r2SCAN+rVV10 shifted to the HSE06 gap gives C12H16Br2CuN4O4 [P2_1/c, monoclinic] a refractive index n (λ → ∞) of 1.69, an ε_inf of 2.87, a n at 589 nm of 1.72, a birefringence in the long-wavelength limit of 0.262, an optical anisotropy Δn (589 nm) of 0.281 and a V-number of 37. r2SCAN+rVV10 shifted to the HSE06 gap gives C8H4B2S6 [P2_1/c, monoclinic] a refractive index n (λ → ∞) of 2.07, an ε_inf of 4.29, a n at 589 nm of 2.19, a birefringence in the long-wavelength limit of 0.608, an optical anisotropy Δn (589 nm) of 0.756 and a V-number of 9.7. r2SCAN shifted to the HSE06 gap predicts that hexagonal GdCl3 has a refractive index n (λ → ∞) of 1.87, an ε_inf of 3.49, a n at 589 nm of 1.90, a birefringence in the long-wavelength limit of 0.046, an optical anisotropy Δn (589 nm) of 0.048 and a V-number of 44. r2SCAN shifted to the HSE06 gap predicts that post-titanite CaGe2O5 has a refractive index n (λ → ∞) of 1.86, an ε_inf of 3.44, a n at 589 nm of 1.88, a birefringence in the long-wavelength limit of 0.068, an optical anisotropy Δn (589 nm) of 0.073 and a V-number of 51. r2SCAN+rVV10 shifted to the HSE06 gap predicts that ordered Mg0.5Zn0.5Se [Pmn2_1, orthorhombic] has a refractive index n (λ → ∞) of 2.27, an ε_inf of 5.14, a n at 589 nm of 2.38, a birefringence in the long-wavelength limit of 0.025, an optical anisotropy Δn (589 nm) of 0.033 and a V-number of 14. r2SCAN shifted to the HSE06 gap gives CuNbF6 (copper niobium fluoride) [R-3, rhombohedral] a refractive index n (λ → ∞) of 2.15, an ε_inf of 4.62, a n at 589 nm of 3.92, a birefringence in the long-wavelength limit of 0.119, an optical anisotropy Δn (589 nm) of 1.609 and a lowest photon energy with direct absorption coefficient α_dir ≥ 1 μm⁻¹ of 1.96 eV. r2SCAN+U shifted to the HSE06 gap gives MgFeTiO4 [P41] a refractive index n (λ → ∞) of 2.09, an ε_inf of 4.36, a n at 589 nm of 2.20, a birefringence in the long-wavelength limit of 0.006, an optical anisotropy Δn (589 nm) of 0.009 and a lowest photon energy with direct absorption coefficient α_dir ≥ 1 μm⁻¹ of 2.47 eV. r2SCAN+rVV10 shifted to the HSE06 gap gives Li2NpSnCl8 (lithium neptunium tin chloride) [P-1, triclinic] a refractive index n (λ → ∞) of 1.87, an ε_inf of 3.51, a n at 589 nm of 1.96, a birefringence in the long-wavelength limit of 0.126, an optical anisotropy Δn (589 nm) of 0.196 and a lowest photon energy with direct absorption coefficient α_dir ≥ 1 μm⁻¹ of 2.38 eV. r2SCAN shifted to the HSE06 gap predicts that Na3Cr3SnS8 (sodium chromium tin sulfide) [R-3m, rhombohedral] has a refractive index n (λ → ∞) of 2.59, an ε_inf of 6.71, a n at 589 nm of 2.93, a birefringence in the long-wavelength limit of 0.315, an optical anisotropy Δn (589 nm) of 0.552 and a lowest photon energy with direct absorption coefficient α_dir ≥ 1 μm⁻¹ of 2.16 eV. r2SCAN+rVV10 shifted to the HSE06 gap gives CmTeI [Pmmn, orthorhombic] a refractive index n (λ → ∞) of 2.54, an ε_inf of 6.47, a n at 589 nm of 2.88, a birefringence in the long-wavelength limit of 0.249, an optical anisotropy Δn (589 nm) of 0.474 and a lowest photon energy with direct absorption coefficient α_dir ≥ 1 μm⁻¹ of 2.56 eV. r2SCAN+U shifted to the HSE06 gap gives Li2MnCl5 (lithium manganese chloride) [Cm, monoclinic] a refractive index n (λ → ∞) of 1.79, an ε_inf of 3.21, a n at 589 nm of 1.88, a birefringence in the long-wavelength limit of 0.210, an optical anisotropy Δn (589 nm) of 0.290 and a lowest photon energy with direct absorption coefficient α_dir ≥ 1 μm⁻¹ of 2.68 eV. r2SCAN shifted to the HSE06 gap predicts that Cs2Mg(SeO3)2 [R-3m] has a refractive index n (λ → ∞) of 1.78, an ε_inf of 3.16, a n at 589 nm of 1.80, a birefringence in the long-wavelength limit of 0.117, an optical anisotropy Δn (589 nm) of 0.126 and a V-number of 43. r2SCAN shifted to the HSE06 gap predicts that YScCF2 [P3m1, trigonal] has a refractive index n (λ → ∞) of 2.51, an ε_inf of 6.31, a n at 589 nm of 2.94, a birefringence in the long-wavelength limit of 0.272, an optical anisotropy Δn (589 nm) of 0.603 and a lowest photon energy with direct absorption coefficient α_dir ≥ 1 μm⁻¹ of 2.32 eV. r2SCAN+rVV10 shifted to the HSE06 gap gives RbKPbBr4 [I4mm] a refractive index n (λ → ∞) of 1.88, an ε_inf of 3.52, a n at 589 nm of 1.99, a birefringence in the long-wavelength limit of 0.075, an optical anisotropy Δn (589 nm) of 0.150 and a V-number of 7.0. r2SCAN+rVV10 shifted to the HSE06 gap predicts that NaLi2PuCl8 (sodium lithium plutonium chloride) [P-1, triclinic] has a refractive index n (λ → ∞) of 1.98, an ε_inf of 3.94, a n at 589 nm of 1.82, a birefringence in the long-wavelength limit of 0.149, an optical anisotropy Δn (589 nm) of 0.309 and a lowest photon energy with direct absorption coefficient α_dir ≥ 1 μm⁻¹ of 1.45 eV. r2SCAN shifted to the HSE06 gap predicts that Am(HF)(BF4)2F [P2_1/m, monoclinic] has a refractive index n (λ → ∞) of 1.41, an ε_inf of 2.00, a n at 589 nm of 1.42, a birefringence in the long-wavelength limit of 0.015, an optical anisotropy Δn (589 nm) of 0.020 and a V-number of 54. r2SCAN shifted to the HSE06 gap predicts that Cs3PmSb2O6 [P-3m1] has a refractive index n (λ → ∞) of 1.88, an ε_inf of 3.55, a n at 589 nm of 1.94, a birefringence in the long-wavelength limit of 0.070, an optical anisotropy Δn (589 nm) of 0.084 and a V-number of 22. r2SCAN+rVV10 shifted to the HSE06 gap predicts that CaIn2Te4 (calcium indium telluride) [I-4, tetragonal] has a refractive index n (λ → ∞) of 2.72, an ε_inf of 7.40, a n at 589 nm of 3.08, a birefringence in the long-wavelength limit of 0.267, an optical anisotropy Δn (589 nm) of 0.333 and a lowest photon energy with direct absorption coefficient α_dir ≥ 1 μm⁻¹ of 2.43 eV. r2SCAN shifted to the HSE06 gap predicts that Rb2OsF6 (rubidium osmium fluoride) [I4/mmm, tetragonal] has a refractive index n (λ → ∞) of 1.52, an ε_inf of 2.31, a n at 589 nm of 1.53, a birefringence in the long-wavelength limit of 0.014, an optical anisotropy Δn (589 nm) of 0.016 and a lowest photon energy with direct absorption coefficient α_dir ≥ 1 μm⁻¹ of 3.77 eV. r2SCAN shifted to the HSE06 gap predicts that MgSnN2 (magnesium tin nitride) [Pna2_1, orthorhombic] has a refractive index n (λ → ∞) of 2.27, an ε_inf of 5.15, a n at 589 nm of 2.44, a birefringence in the long-wavelength limit of 0.038, an optical anisotropy Δn (589 nm) of 0.080 and a lowest photon energy with direct absorption coefficient α_dir ≥ 1 μm⁻¹ of 2.34 eV. r2SCAN+rVV10 shifted to the HSE06 gap gives DyErGeCl2 [P3m1, trigonal] a refractive index n (λ → ∞) of 3.45, an ε_inf of 11.9, a n at 589 nm of 2.33, a birefringence in the long-wavelength limit of 1.139, an optical anisotropy Δn (589 nm) of 0.946 and a lowest photon energy with direct absorption coefficient α_dir ≥ 1 μm⁻¹ of 0.91 eV. r2SCAN+U+rVV10 shifted to the HSE06 gap gives KCrVBr6 [P-31c] a refractive index n (λ → ∞) of 1.95, an ε_inf of 3.80, a n at 589 nm of 1.39, a birefringence in the long-wavelength limit of 0.113, an optical anisotropy Δn (589 nm) of 0.532 and a lowest photon energy with direct absorption coefficient α_dir ≥ 1 μm⁻¹ of 1.83 eV. r2SCAN+rVV10 shifted to the HSE06 gap predicts that Cu2FeInTe4 (copper iron indium telluride) [I-4, tetragonal] has a refractive index n (λ → ∞) of 4.00, an ε_inf of 16.0, a n at 589 nm of 2.19, a birefringence in the long-wavelength limit of 0.137, an optical anisotropy Δn (589 nm) of 0.088 and a lowest photon energy with direct absorption coefficient α_dir ≥ 1 μm⁻¹ of 0.89 eV. r2SCAN+rVV10 shifted to the HSE06 gap gives AgUBr6 (silver uranium bromide) [P-31m, trigonal] a refractive index n (λ → ∞) of 2.09, an ε_inf of 4.35, a n at 589 nm of 2.31, a birefringence in the long-wavelength limit of 0.132, an optical anisotropy Δn (589 nm) of 0.313 and a lowest photon energy with direct absorption coefficient α_dir ≥ 1 μm⁻¹ of 2.26 eV. r2SCAN shifted to the HSE06 gap + spin-orbit coupling gives BiScS3 [P21/m] a refractive index n (λ → ∞) of 2.92, an ε_inf of 8.54, a n at 589 nm of 3.34, a birefringence in the long-wavelength limit of 0.297, an optical anisotropy Δn (589 nm) of 0.480 and a lowest photon energy with direct absorption coefficient α_dir ≥ 1 μm⁻¹ of 1.83 eV. r2SCAN+rVV10 shifted to the HSE06 gap gives KCaNpCl6 (potassium calcium neptunium chloride) [P-31c, trigonal] a refractive index n (λ → ∞) of 1.63, an ε_inf of 2.65, a n at 589 nm of 1.65, a birefringence in the long-wavelength limit of 0.041, an optical anisotropy Δn (589 nm) of 0.046 and a V-number of 44. r2SCAN+rVV10 shifted to the HSE06 gap predicts that SrGa2Br8 (strontium gallium bromide) [C2/m, monoclinic] has a refractive index n (λ → ∞) of 1.82, an ε_inf of 3.30, a n at 589 nm of 1.86, a birefringence in the long-wavelength limit of 0.051, an optical anisotropy Δn (589 nm) of 0.055 and a V-number of 28. r2SCAN shifted to the HSE06 gap predicts that KSbBrF3 [P-1, triclinic] has a refractive index n (λ → ∞) of 1.78, an ε_inf of 3.17, a n at 589 nm of 1.83, a birefringence in the long-wavelength limit of 0.172, an optical anisotropy Δn (589 nm) of 0.202 and a V-number of 23. r2SCAN shifted to the HSE06 gap predicts that Ca2MnN3 (calcium manganese nitride) [C2/c, monoclinic] has a refractive index n (λ → ∞) of 2.77, an ε_inf of 7.66, a n at 589 nm of 3.55, a birefringence in the long-wavelength limit of 0.070, an optical anisotropy Δn (589 nm) of 0.561 and a lowest photon energy with direct absorption coefficient α_dir ≥ 1 μm⁻¹ of 1.81 eV. r2SCAN+U shifted to the HSE06 gap predicts that K2MnO4 [Pnma] has a refractive index n (λ → ∞) of 1.87, an ε_inf of 3.51, a n at 589 nm of 2.04, a birefringence in the long-wavelength limit of 0.044, an optical anisotropy Δn (589 nm) of 0.062 and a lowest photon energy with direct absorption coefficient α_dir ≥ 1 μm⁻¹ of 1.95 eV. r2SCAN shifted to the HSE06 gap predicts that Na3Dy2(BO3)3 [Amm2, orthorhombic] has a refractive index n (λ → ∞) of 1.71, an ε_inf of 2.92, a n at 589 nm of 1.73, a birefringence in the long-wavelength limit of 0.019, an optical anisotropy Δn (589 nm) of 0.020 and a V-number of 58. r2SCAN shifted to the HSE06 gap gives Na3DyBi2S6 [C2/m] a refractive index n (λ → ∞) of 2.63, an ε_inf of 6.93, a n at 589 nm of 2.86, a birefringence in the long-wavelength limit of 0.209, an optical anisotropy Δn (589 nm) of 0.285 and a V-number of 9.0.